First-principles data

| compound | symmetry | theory | E_f [eV/atom] |
|---|---|---|---|
| Ti4IrRh | No. 123 | GGA-PBEsol | -0.68 |
| Sc2Ge | No. 194 | SevenNet-l3i5 (machine-learned potential) | -0.63 |